Simulation summary

Formula	Symmetry	Theory	Remark	Highest-frequency Γ mode without LO–TO splitting [cm-1]
SrNb2O6	Pbcn	MACE-MPA-0 (machine-learned potential)	without LO-TO splitting	863
Si2GeSn	Pmm2	DFT (r2SCAN)	without LO-TO splitting	451
Sc2HfIn	P4/mmm	hybrid DFT (HSE06)	without LO-TO splitting	201
SbAlPAs	Pmm2	MACE-MPA-0 (machine-learned potential)	without LO-TO splitting	372
Fe4Co3Mn	I4/mmm	MACE-MPA-0 (machine-learned potential)	without LO-TO splitting	264
VMo2NbO8	P2/m	PET-MAD-S 1.6 (machine-learned potential)	without LO-TO splitting	697
WCu7	Fm-3m	GFN1-xTB (tight binding)	without LO-TO splitting	151
ZrCr2SiC4	P3m1	MACE-MPA-0 (machine-learned potential)	without LO-TO splitting	662
C5Cl8F4N2O	C2/c	r²SCAN+rVV10	without LO-TO splitting	1093
Ti2Fe2Rh2AlGa	P-4m2	MACE-MPA-0 (machine-learned potential)	without LO-TO splitting	330
Lu2SnSe	R-3m	PET-OMat-S (machine-learned potential)	without LO-TO splitting	164
CaFeSi2	Cmcm	PET-OMat-S (machine-learned potential)	without LO-TO splitting	403
Nb6PdGa	Pm-3	PET-OMat-S (machine-learned potential)	without LO-TO splitting	247
Ag2ZnSiSSe3	Cm	GAM	without LO-TO splitting	455
Al2Si2O7	Fd-3m	DFT (r2SCAN)	without LO-TO splitting	997
Ti2V2Cu3	P3m1	PET-MAD-S 1.6 (machine-learned potential)	without LO-TO splitting	341